non-crystalline In-Zn oxide of metal composition In:Zn = 5:1, In atom (bonded to 5 O at 2.04 to 2.29 Å), non-defective cell, melt-quench realization 4 by HSE06 on r2SCAN geometries (remark: such values missed their lab check, which had only other elements; a learned potential made the glass) → ¹¹⁵In NMR quadrupolar coupling parameter C_Q -204 MHz
amorphous In-Zn oxide (In:Zn = 2:1), In atom (bonded to 6 O at 2.13 to 2.37 Å), defect-free, quenched sample 8 by HSE06 on r2SCAN geometries (remark: such values missed their lab check, which had only other elements; a learned potential made the glass) → ¹¹⁵In NMR quadrupolar coupling parameter C_Q 165 MHz
non-crystalline In-Zn oxide of metal composition In:Zn = 1:2, In atom (bonded to 6 O; 2.64 Å from the defect) at interstitial H (charge +1; as a hydroxyl; nearest metals Zn at 2.3 Å, Zn at 2.5 Å, Zn at 2.5 Å, In at 2.6 Å and Zn at 2.7 Å) by r2SCAN meta-GGA (remark: such values missed their lab check, which had only other elements; a learned potential made the glass) → ¹¹⁵In NMR quadrupolar coupling parameter C_Q -318 MHz, η (EFG) 0.17
amorphous multicomponent oxide with In, Ga and Zn cations in a mole ratio of 1:2:1, In atom (bonded to 4 O; to 5 O without the defect; 2.75 Å from the defect) at an O vacancy (charge +2; the missing O was bonded to 1 In, 1 Ga and 1 Zn; nearest metals Zn at 2.5 Å, In at 2.8 Å, Ga at 2.9 Å, Ga at 3.2 Å and Zn at 3.3 Å) by LAK on r2SCAN geometries (remark: such values missed their lab check, which had only other elements; a learned potential made the glass) → ¹¹⁵In NMR quadrupolar coupling parameter C_Q -263 MHz
amorphous In-Ga-Zn oxide (In:Ga:Zn = 3:2:1), In atom (bonded to 5 O; 2.74 Å from the defect) at interstitial H (charge -1; as a hydroxyl; nearest metals Zn at 2.4 Å, Zn at 2.6 Å, Ga at 2.7 Å, In at 2.7 Å and In at 3.0 Å) by r2SCAN meta-GGA (remark: such values missed their lab check, which had only other elements; a learned potential made the glass; metals trap two of the electrons, and in HSE06 such forms are almost never as stable as charge +1; includes a lasting rearrangement of the glass; the sign means little, as η is near 1) → ¹¹⁵In NMR quadrupolar coupling parameter C_Q -111 MHz, η (EFG) 0.93
non-crystalline In-Zn oxide of metal composition In:Zn = 1:1, In atom (bonded to 5 O; 3.48 Å from the defect) at interstitial H (charge -1; as a hydroxyl; nearest metals Zn at 2.3 Å, In at 2.5 Å, Zn at 2.5 Å, Zn at 2.7 Å and In at 3.0 Å) by LAK on r2SCAN geometries (remark: such values missed their lab check, which had only other elements; a learned potential made the glass; it may ionize in a larger cell; metals trap two of the electrons, and in HSE06 such forms are almost never as stable as charge +1; includes a lasting rearrangement of the glass) → ¹¹⁵In NMR quadrupolar coupling parameter C_Q -288 MHz
amorphous multicomponent oxide with In, Ga and Zn cations in a mole ratio of 3:1:1, In atom (bonded to 6 O; 2.66 Å from the defect) at interstitial H (charge +1; as a hydroxyl; nearest metals In at 2.5 Å, Ga at 2.6 Å, In at 2.7 Å, In at 2.7 Å and In at 2.7 Å) by r2SCAN meta-GGA (remark: such values missed their lab check, which had only other elements; a learned potential made the glass) → ¹¹⁵In NMR quadrupolar coupling parameter C_Q 155 MHz, η (EFG) 0.76
non-crystalline In-Ga oxide of metal composition In:Ga = 3:1, In atom (bonded to 5 O and 1 H; to 5 O without the defect; 1.89 Å from the defect) at an O vacancy with one H 3.2 Å away (charge -1; as H on metal; the missing O was bonded to 4 In; the metals nearest to the vacant site are In at 1.8 Å, In at 1.8 Å, In at 2.4 Å, In at 3.8 Å and In at 3.8 Å) by LAK on r2SCAN geometries (remark: such values missed their lab check, which had only other elements; a learned potential made the glass; metals trap two of the electrons, and in HSE06 such forms are almost never as stable as charge +1) → ¹¹⁵In NMR quadrupolar coupling parameter C_Q -192 MHz